DFT results

| compound | system | functional | remark | result |
|---|---|---|---|---|
| InGaZnO₄ quenched into the amorphous state at 3 K ps⁻¹ | Zn atom (bonded to 4 O at 1.94 to 2.12 Å), non-defective cell, melt-quench realization 1 | r²SCAN | such values missed their lab check; a learned potential made the glass | nuclear quadrupole coupling constant C_Q of ⁶⁷Zn 15.9 MHz; electric field gradient asymmetry parameter 0.48 |
| amorphous oxide with a metal composition of In:Ga:Zn = 5:1:6 | Zn atom (bonded to 4 O; 2.23 Å from the defect) at an O vacancy (charge +2; the missing O was bonded to 2 In and 2 Zn; nearest metals In at 2.2 Å, Zn at 2.2 Å, Zn at 2.2 Å, In at 2.3 Å and Zn at 3.6 Å) | LAK on r²SCAN geometries | such values missed their lab check; a learned potential made the glass; includes a lasting rearrangement of the glass; the sign means little, as η is near 1 | nuclear quadrupole coupling constant C_Q of ⁶⁷Zn 17.5 MHz |
| amorphous In-Ga-Zn oxide (In:Ga:Zn = 1:3:6) | Zn atom (neighbours O at 1.96, 2.03, 2.21 and 2.27 Å; H at 1.63 Å; nearest metal Ga at 3.06 Å; 1.63 Å from the defect) at interstitial H (charge -1; as H on metal; nearest metals Zn at 1.6 Å, Zn at 1.7 Å, Ga at 2.3 Å, Zn at 2.8 Å and In at 3.1 Å) | r²SCAN | such values missed their lab check; a learned potential made the glass; usually not the lowest form at this charge | nuclear quadrupole coupling constant C_Q of ⁶⁷Zn 15.0 MHz; electric field gradient asymmetry parameter 0.77 |
| amorphous oxide with a metal composition of In:Ga:Zn = 1:1:4 | Zn atom (bonded to 4 O; 3.87 Å from the defect) (the lower in coupling of 2 such) at an O vacancy holding two H (charge 0; as two H on metals; the missing O was bonded to 1 Ga and 2 Zn; nearest metals Zn at 1.8 Å, Zn at 1.9 Å, Ga at 2.4 Å, Zn at 3.3 Å and Ga at 3.3 Å) | HSE06 on r²SCAN geometries | such values missed their lab check; a learned potential made the glass; the sign means little, as η is near 1 | nuclear quadrupole coupling constant C_Q of ⁶⁷Zn -22.6 MHz |